Computed values

With r2SCAN meta-GGA, we obtain for CuAlZrS₄ (P4₁22) a magnetization M of 0.00 μ_B/atom.

With r2SCAN meta-GGA, we obtain for Hf7AgGa2 (P4/mmm) a magnetization M of 0.00 μ_B/atom.

Calculations on CdZn2BeS4 (Pmn21) with r2SCAN meta-GGA yield a magnetization M of 0.00 μ_B/atom.

Calculations on Mn2IrAu (P4/nmm) with r2SCAN meta-GGA yield a magnetization M of 0.00 μ_B/atom.

Calculations on KFe₈Sc₁₅S₃₂ (R3̄m) with r2SCAN meta-GGA (remark: the magnetic order is undecided) yield a magnetization M of 0.00 μ_B/atom.

Calculations on CaSn₂Se₅ (Cmcm) with r2SCAN+rVV10 yield a magnetization M of 0.00 μ_B/atom.

With r2SCANh, we obtain for Y₁₁CuGa₂₀O₄₈ (C2) a magnetization M of 0.00 μ_B/atom.

Calculations on OsO2 (Pa-3) with r2SCAN meta-GGA yield a magnetization M of 0.00 μ_B/atom.

With r2SCAN+rVV10, we obtain for CsSc₂₀S₂₂ (Pmm2) a magnetization M of 0.00 μ_B/atom.

With r2SCAN+U, we obtain for Tl₂Ba₅Fe₅(SO₄)₁₂ (P1̄) (remark: the magnetic order is undecided) a magnetization M of 0.06 μ_B/atom.

Calculations on Sb2TeSe2 (P-3c1) with r2SCAN+D4 yield a magnetization M of 0.00 μ_B/atom.

With r2SCAN meta-GGA, we obtain for Ni₆Pt₅ (P1) a magnetization M of 0.63 μ_B/atom.